DFT results

DFT-r2SCAN predicts that an In atom (bonded to 5 O; 3.94 Å from the defect) at interstitial H (charge +1; as a hydroxyl; nearest metals Ga at 2.4 Å, Ga at 2.6 Å, In at 2.7 Å, In at 2.8 Å and Ga at 2.9 Å) in amorphous InGaZnO4 (cooled at 270 K/ps) (remark: not checked against measurements; a learned potential made the glass; without the cell's charged background, about 0.2 eV higher per unit of positive charge; with the core hole its sign may differ) has an In 1s BE shift (initial state only) vs. mean In BE of the defect-free film of -0.07 eV and a ΔEB(In 1s, initial state) with respect to the same site in the defect-free cell of 0.02 eV.